DFT results

manganese aluminum [P4/mmm] (external pressure of 15 GPa) was studied in r2SCAN meta-GGA (remark: doubtful: the cell isn't fully relaxed), where its volume equals 11.8 Å³ per atom.
Within DFT (PBEsol), CV2 [P-3m1] (+2.4% uniaxial strain along [11-20], other dimensions held) (remark: without LO-TO splitting) is found to have a top optical phonon of 704 cm⁻¹.
LaY2Sn [P4mm] was studied in r2SCAN meta-GGA (remark: without LO-TO splitting), where its top optical phonon equals 157 cm⁻¹.
GaSnSe3 [P-31m] (biaxial ε∥ = +1.5%, (0001) plane) was studied in r2SCAN+D3(BJ), where its lowest optical phonon at the zone centre (negative if imaginary) equals 39.94 cm⁻¹.
Within HSE06 hybrid DFT, NiGeN2 [P63/mmc] (remark: without LO-TO splitting) is found to have a top optical phonon of 755 cm⁻¹.
Within GW (G0W0 from r2SCAN), Ba2AuBi [Fm-3m] is found to have a computed band gap of 0.96 eV.
AgInSb [P4/nmm] was studied in HSE06 hybrid DFT, where its density of states within about 0.2 eV of the Fermi level equals 0.418 states/eV per atom.
Within HSE06 hybrid DFT, strontium hexafluorogermanate [Fm-3m] is found to have a volume of 18.7 Å³ per atom.
In3Al2N2P3 [R3m] (uniaxially strained by +2.4% along [1-100]) was studied in N12-SX, where its computed band gap equals 0.00 eV.
BeTa [Cmcm] was studied in r2SCAN meta-GGA, where its energy of formation equals -0.21 eV per atom.
B2PSb [R3m] (uniaxially strained by +2% along [11-20]) was studied in DFT (PBEsol), where its volume equals 14.8 Å³ per atom.
Zr2Nb2SnGe [Cmcm] was studied in PBEsol+DMFT, where its largest lasting moment of a d shell in the paramagnet equals 0.079 μB, its largest instantaneous moment of a d shell equals 1.718 μB and its mass enhancement of the quasiparticles equals 1.054.
W2SnP [P4mm] was studied in r2SCAN meta-GGA (remark: without LO-TO splitting), where its top optical phonon equals 335 cm⁻¹.
Within rVV10, Sn2GaSbS5 [R3m] is found to have a density of states within about 0.2 eV of the Fermi level of 0.201 states/eV per atom.
Within PET-OMAD-S (machine-learned potential), Ba3PCl3 [Pm-3m] is found to have a bulk modulus of 31 GPa.
Within DFT (PBEsol), LiLaSn2O6 [R3] is found to have a static permittivity of 31.3.